Calculated properties

| formula | system | theory | remark | result |
|---|---|---|---|---|
| baddeleyite-type HfO2 | Mo interstitial defect, charge +2, spin 1, about Ci symmetry, nucleus: O with 4 Hf at 2.18 to 2.44 Å and 1 Mo at 2.37 Å, 2.37 Å from the atom with the most spin, mean of 2 alike | DFT-HSE06 | the ground state is unsure | isotropic ¹⁷O hyperfine coupling a 0.92 MHz; axial ¹⁷O hyperfine coupling b (A∥ = a + 2b) 1.02 MHz; quadrupole coupling eQVzz/h of ¹⁷O -3.30 MHz; field-gradient asymmetry η 0.49; net spin on the atom (in its Voronoi cell) 0.014 electrons; net p spin on the atom (in its PAW sphere) -0.004 electrons |
| low quartz (O2Si) | O monovacancy next to a Zr atom occupying a Si lattice site, charge -1, spin 1/2, about C1 symmetry, nucleus: O with 2 Si at 1.60 to 1.68 Å, 3.91 Å from the atom with the most spin | PBEsol on HSE06 geometries | - | isotropic ¹⁷O hyperfine coupling a -8.81 MHz; axial ¹⁷O hyperfine coupling b (A∥ = a + 2b) -2.10 MHz; quadrupole coupling eQVzz/h of ¹⁷O -4.64 MHz; net spin on the atom (in its Voronoi cell) 0.020 electrons |